Simulation summary

PBEsol+D3(BJ) gives AuAg in Pmma a formation energy of -0.05 eV per atom. In experiments on Ag0.5Au0.5 (alloy, Fm-3m), the formation enthalpy is -0.95 kcal/mol (solid solution). r²SCAN gives KRb3H4Po4 in Imm2 a formation energy of -0.59 eV per atom. PET-MAD-S 1.6 (machine-learned potential) predicts that Cd$_{7}$Se$_{3}$Te$_{4}$ in R3m has a formation energy of -0.64 eV per atom. LDA predicts that Co$_{6}$MoNb in P4/mmm (remark: doubtful: it includes the strain energy of another functional's geometry) has a formation energy of -0.10 eV per atom. OFR2 gives AlCo$_{3}$Hf$_{2}$ in Cmmm (remark: doubtful: it includes the strain energy of another functional's geometry) a formation energy of -0.47 eV per atom. HSE06 gives Al$_{3}$BN$_{3}$P in P3m1 (remark: doubtful: it includes the strain energy of another functional's geometry) a formation energy of -1.16 eV per atom. WC gives Nb$_{2}$Si$_{2}$Ti in P4/mbm (remark: doubtful: it includes the strain energy of another functional's geometry) a formation energy of -0.80 eV per atom. HSE06 gives CaCuLaPd in Amm2 (remark: doubtful: it includes the strain energy of another functional's geometry) a formation energy of -0.53 eV per atom. GGA-PBEsol gives CuIr$_{2}$Ta in P4/mmm a formation energy of -0.40 eV per atom. SOGGA gives CNTaV in P31m (remark: doubtful: it includes the strain energy of another functional's geometry) a formation energy of -0.67 eV per atom. GGA-PBEsol predicts that F$_{6}$HgZr in R$\bar{3}$ has a formation energy of -2.84 eV per atom. GGA-PBEsol predicts that BiCuRb$_{2}$ in Cmcm has a formation energy of -0.17 eV per atom. HSE06 gives I$_{4}$Rb$_{2}$Se in I4/mmm a formation energy of -1.00 eV per atom. r²SCAN+D3(BJ)-ATM gives CuInMgS$_{4}$Zn in I$\bar{4}$ a formation energy of -1.02 eV per atom. r²SCAN+rVV10 predicts that Au$_{2}$CdNb in P4/mmm has a formation energy of -0.19 eV per atom. PBEsol+SOC gives Pb₄SSeTe₂ in R3̄m (remark: doubtful: it includes the strain energy of another functional's geometry) a formation energy of -0.39 eV per atom.